Task: estimate the LAK on r2SCAN geometries result for an O atom (bonded to 1 In, 1 Ga and 1 Zn; 2.92 Å from the defect) at an O vacancy (charge 0; the missing O was bonded to 3 In; nearest metals In at 1.7 Å, In at 2.0 Å, In at 2.6 Å, Zn at 3.3 Å and In at 3.6 Å) in amorphous indium gallium zinc oxide with an atomic ratio of In:Ga:Zn = 3:1:1 (remark: such values missed their lab check; a learned potential made the glass).
Answer: quadrupole coupling C_Q of ¹⁷O 3.10 MHz

Q: What does r2SCAN+rVV10 give for MeSH adsorbed on Si(100)-(2×1), with one Cl on each dimer atom (non-dissociative adsorption, θ = 0.85 nm⁻²)?
A: The shortest nonbonded distance from adsorbate H to surface Cl is 2.90 Å, the largest change in S-C bond length on adsorption is 0.001 Å, the largest change in C-H bond length on adsorption is 0.001 Å and the largest change in S-H bond length on adsorption is 0.000 Å.

Task: estimate the RPBE-D3//r2SCAN+rVV10 result for HfCp(NMe2)3 adsorbed on amorphous HfO2 with 6.7 OH per nm² (non-dissociative adsorption, θ = 0.84 nm⁻²) (remark: not checked against measurements; one small patch, and a learned potential made the glass; at best metastable, as a reacted form is lower in r2SCAN+rVV10; a bond of the surface opens).
Answer: adsorption energy (negative if bound) -1.27 eV

Q: What does r2SCAN+rVV10 give for pyrrole adsorbed on 4H-SiC(0001), with one OH on each top Si atom (non-dissociative adsorption, θ = 1.02 nm⁻²) (remark: an idealized termination)?
A: The shortest hydrogen bond (O-H···N, from the surface's H to the acceptor) is 2.23 Å.